First-principles data

[DFT-PBEsol] ordered Cd0.75Zn0.25S (space group No. 115), Hg replacing Cd (site 2 of 2), 1 out of 12: substitution energy E_sub = 0.91 eV
[hybrid DFT (HSE06)] ordered ScSe0.75S0.25 (space group No. 65), B replacing Se (site 2 of 2), 1 out of 12: substitution energy E_sub = 1.17 eV